DFT results

Al3Ge in Cmcm was studied in DFT-r2SCAN, where its mass density equals 3.57 g/cm^3, its decomposition energy (negative if stable) equals 35 meV/atom, its cohesive energy (E_coh) equals 3.63 eV atom⁻¹ and its total density of states (TDOS) at EF equals 0.33 per eV per atom. Within r2SCAN+rVV10, ZnInNS in R3m is found to have a mass density of 5.46 g/cm^3, a decomposition energy (negative if stable) of 39 meV/atom and a cohesive energy (E_coh) of 3.57 eV atom⁻¹. Within r2SCAN+U, SmMn2O5 mullite is found to have a mass density of 6.22 g/cm^3 and a decomposition energy (negative if stable) of -82 meV/atom. Measurements on it find a density of 6.25 g/cm³ (X-ray). Hf3ON in Fddd was studied in DFT-PBEsol, where its mass density equals 13.84 g/cm^3, its decomposition energy (negative if stable) equals 150 meV/atom and its total density of states (TDOS) at EF equals 0.43 per eV per atom. Bi13As2 in P-3m1 was studied in r2SCAN+rVV10, where its mass density equals 9.69 g/cm^3, its decomposition energy (negative if stable) equals 79 meV/atom, its cohesive energy (E_coh) equals 2.55 eV atom⁻¹ and its total density of states (TDOS) at EF equals 0.50 per eV per atom. LiGaB2O5 in Ima2 was studied in DFT-r2SCAN, where its mass density equals 3.84 g/cm^3, its decomposition energy (negative if stable) equals 88 meV/atom and its cohesive energy (E_coh) equals 5.81 eV atom⁻¹. Be2VN3 in P1 was studied in DFT-r2SCAN, where its mass density equals 3.55 g/cm^3, its decomposition energy (negative if stable) equals 41 meV/atom and its cohesive energy (E_coh) equals 5.51 eV atom⁻¹. MnCoB2 in Pmn2_1 was studied in DFT-PBEsol, where its mass density equals 7.21 g/cm^3 and its total density of states (TDOS) at EF equals 0.47 per eV per atom.